vdW-DF-C09 run on K2MgSiS4 (I-42m) finished: formation enthalpy = -1.42 eV/atom
PET-OMAD-S (machine-learned potential) run on K2PtS2 (Immm) finished: formation enthalpy = -0.97 eV/atom
vdW-DF3-opt2 run on MoSbAs (Cmc21) (remark: doubtful: it includes the strain energy of another functional's geometry) finished: formation enthalpy = 0.01 eV/atom
PET-OMat-S (machine-learned potential) run on MgZrRuRh (P4mm) finished: formation enthalpy = -0.55 eV/atom
DFT (r2SCAN) run on Cu2InAlO4 (C2/m) finished: formation enthalpy = -1.78 eV/atom
BEEF-vdW run on Ta2Cu2In (I4/mmm) finished: formation enthalpy = 0.17 eV/atom
DFT (PBEsol) run on GaAl3As4 (P3m1) finished: formation enthalpy = -0.40 eV/atom
hybrid DFT (HSE06) run on LaPd2Al (R-3m) finished: formation enthalpy = -1.04 eV/atom
DFT (r2SCAN) run on HfZr2C3 (P3m1) finished: formation enthalpy = -0.47 eV/atom
PET-OMat-S (machine-learned potential) run on Ni2TiAl (Fm-3m) finished: formation enthalpy = -0.63 eV/atom
DFT-LDA run on MgSrF2 (R-3m) finished: formation enthalpy = -2.73 eV/atom
DFT (PBEsol) run on Ga3Al3N5As (P3m1) finished: formation enthalpy = -0.72 eV/atom
hybrid DFT (HSE06) run on In2B3P2Sb3 (Imm2) finished: formation enthalpy = 0.23 eV/atom
r²SCAN+SOC run on BaLaCu2Zn2 (P-3m1) finished: formation enthalpy = -0.19 eV/atom
SCAN+rVV10 run on GaAl3P2Sb2 (P-4m2) finished: formation enthalpy = -0.38 eV/atom
AM05 run on Cs2CaClI3 (Immm) (remark: doubtful: it includes the strain energy of another functional's geometry) finished: formation enthalpy = -1.80 eV/atom
RPA@r²SCAN run on VCr3B2 (Fmm2) finished: formation enthalpy = -0.42 eV/atom
DFT (r2SCAN) run on Sc5Cr (Cmmm) (remark: not the ground state) finished: formation enthalpy = 0.05 eV/atom
DFT (PBEsol) run on SrAgZnGa (R3m) finished: formation enthalpy = -0.26 eV/atom
DFT (PBEsol) run on Sn5C4Ge (I-4) finished: formation enthalpy = 0.72 eV/atom
DFT-LDA run on Ti2GaN (R3m) (remark: doubtful: it includes the strain energy of another functional's geometry) finished: formation enthalpy = -1.44 eV/atom
vdW-DF run on HfTi3C2N2 (I4/mmm) finished: formation enthalpy = -1.48 eV/atom
SevenNet-0+D3(BJ) (machine-learned potential) run on antimonyl bromide (SbOBr) (P4/nmm) finished: formation enthalpy = -1.22 eV/atom
rVV10 run on Pd2Te2IBr3 (Pm) finished: formation enthalpy = -0.54 eV/atom